{"formula": "CaRuO₄(001) surface", "sg": "P-1, triclinic", "xc": "r²SCAN", "surface formation energy [J/m2]": 0.48}
{"formula": "NdFe2Ge2", "sg": "I4/mmm", "case": "(001) surface", "xc": "r²SCAN", "surface formation energy [J/m2]": 1.50}
{"formula": "V₂Rh₅Si(201) surface", "sg": "Pbam, orthorhombic", "xc": "r²SCAN", "surface formation energy [J/m2]": 2.08}
{"formula": "BaSrSiSe₄(10-1) surface", "sg": "P2₁/m, monoclinic", "xc": "r2SCAN+rVV10", "surface formation energy [J/m2]": 0.38}
{"formula": "BaSrCaMoO6", "sg": "F-43m", "case": "(100) surface", "xc": "r²SCAN", "remark": "perhaps lowered by a distortion", "surface formation energy [J/m2]": 0.98}
{"formula": "yttrium borate (YBO₃)", "sg": "R-3c, rhombohedral", "case": "(10-17) slab", "xc": "r²SCAN", "remark": "perhaps lowered by a distortion", "surface formation energy [J/m2]": 1.03}
{"formula": "ZrSb₁₂O₂₀(111) surface", "sg": "I23, cubic", "xc": "r²SCAN", "surface formation energy [J/m2]": 0.30}
{"formula": "SrAl₂Sb₂O₇(10-11) surface", "sg": "R32, rhombohedral", "xc": "r²SCAN", "surface formation energy [J/m2]": 0.93}